Compound  Case  Functional  Remark  Energy of the adsorbed products relative to the separated reactants, with surface annealing [eV]
amorphous HfO$_{2}$ surface with an OH density of 6.7 nm⁻²  reaction ZnEt2 → ZnEt* + Et* (ZnEt2 = diethylzinc), 1.19 nm² supercell  ωB97M-V//r2SCAN+rVV10  not checked against measurements; one patch of a glass that a learned potential made  -0.75